Calculated properties

Calculations on the reaction O-Ti(OiPr)3* + H2O → O-Ti(OH)(OiPr)2* + iPrOH (co-reactant's ligand exchange; following O-H* + Ti(OiPr)4 → O-Ti(OiPr)3* + iPrOH; the grafted Ti is bonded to one O and one OH of the surface) on anatase TiO2(001) ALD starting surface with 4.7 terminal hydroxyls (OH) per nm² (cell cross-section 1.28 nm² parallel to the surface) with rev-vdW-DF2//r²SCAN+rVV10 (remark: not checked against measurements; other bonds change too) yield an overall reaction energy, from separated reactants to separated products of 0.34 eV, a reaction energy excluding product desorption (separated reactants to adsorbed products) of -0.09 eV and an energy of desorption of the gaseous product of 0.42 eV.
With HSE06 (partly with r²SCAN force constants) + T-matrix and Boltzmann transport, we obtain for aluminum-site yttrium (Y_Al) in α-Al2O3 (neutral defects, 1 × 10²⁰ cm⁻³, directionally averaged) (remark: the same calculation in r2SCAN missed its lab check) a lattice thermal conductivity κ_L at 200 K of 43.2 W/m·K, a lattice thermal conductivity κ_L at 400 K of 20.2 W/m·K and a lattice thermal conductivity κ_L at 600 K of 13.9 W/m·K.
With B2GP-PLYP-D3(BJ)//ωB97X-D3(BJ), we obtain for the gas-phase dissociative electron attachment e⁻ + AlMe2(SH) → AlMe(SH)⁻ + CH3 (remark: not checked against measurements) an E_th (thermochemical, 0 K) of 2.09 eV.
Calculations on the etch step (*O)3Si(CH3) + HF(g) → (*O)2SiF(CH3) + *OH (HF breaking the Si-O back bond) on α-cristobalite SiO2 cut along the (101) plane and hydroxylated to 4.9 Q³ Si–OH groups per nm² (computational cell spanning 1.63 nm² in the surface plane) with HSE06-D3(BJ)//r²SCAN+rVV10 (remark: r2SCAN+rVV10 missed its lab check on barriers) yield a barrier height ΔE‡ above the adsorbed pre-reaction complex of 1.64 eV, a transition-state energy relative to the separated reactants of 1.05 eV and a reverse barrier height of 0.48 eV.
Calculations on Ru(0001) with adsorbed CH3CNHC with RPBE//rev-vdW-DF2 (remark: the same calculation in rev-vdW-DF2 missed its lab check) yield a formation energy E_f with respect to gaseous CH4, NH3 and H2 of 4.45 eV.
With B2GP-PLYP-D3(BJ)//ωB97X-D3(BJ), we obtain for the gas-phase dissociative electron attachment e⁻ + FeCpCl(CO)2 → FeCl(CO)2 + Cp⁻ (remark: not checked against measurements; a ground state's spin is unsure; spin-contaminated) an E_th (thermochemical, 0 K) of 1.49 eV.
With DD-r²SCAN, we obtain for a vacant hafnium site (Va_Hf) in hafnon (HfO4Si) (total spin moment of 1 μB in the -1 charge state and 0 μB in the -2 charge state) (remark: one charge is never the lowest (negative U); such values missed their lab check) a lattice relaxation energy in charge state -1, starting from the relaxed structure of charge state -2 of 1.44 eV, a Huang–Rhys factor in charge state -1, starting from the geometry of charge state -2 of 35, a ħΩ (charge -1, -1/-2 configuration coordinate) of 36 meV, a lattice relaxation energy in charge state -2, starting from the relaxed structure of charge state -1 of 1.64 eV, a Huang–Rhys factor in charge state -2, starting from the geometry of charge state -1 of 34 and a ħΩ (charge -2, -1/-2 configuration coordinate) of 43 meV.
Calculations on wurtzite AlN co-doped with Li (12.5% of cation sites) and P (12.5% of cation sites) (zero external stress, random alloy modelled by one Al36Li6P6N48 SQS) with r²SCAN+rVV10 yield a piezoelectrically stiffened longitudinal sound velocity along the c axis of 9.65 km s⁻¹.
Calculations on molybdenum-site chromium (Cr_Mo) in C11b MoSi2 with RPBE (remark: not checked against measurements) yield an algebraically smallest eigenvalue of P_ij, the elastic dipole tensor (positive if the crystal expands) of -5.8 eV, an intermediate eigenvalue of the elastic dipole tensor (positive for lattice expansion) of -5.0 eV and a highest principal component of the elastic dipole tensor, P_max (positive for expansion of the host) of -5.0 eV.
With CCSD(T)//ωB97X-D3(BJ), we obtain for gaseous FeI2 (name: iron diiodide) (remark: not checked against measurements) a vertical ionization energy of 9.16 eV and an EA_adiab of 2.28 eV.
With r²SCAN+rVV10//rev-vdW-DF2, we obtain for the reaction CoH(PF3)3* → CoH(PF3)2* + PF3* on Co/Si-terminated CoSi(100) (remark: this method puts whole depositions too far uphill; the energy of spin polarization is rev-vdW-DF2's; the slab's lower magnetic state isn't used) a surface reaction energy ΔE, each adsorbate in its own cell of -1.42 eV.
Calculations on C on Si's site next to Zn on Si's site in diamond cubic Si (Fd-3m) (charge -1, Cs but nearly C3v symmetry, local vibrational mode: the 2nd highest of 3) with HSE06 at r²SCAN's lattice yield a harmonic vibrational frequency (64-site supercell, single k-point) of 672 cm-1.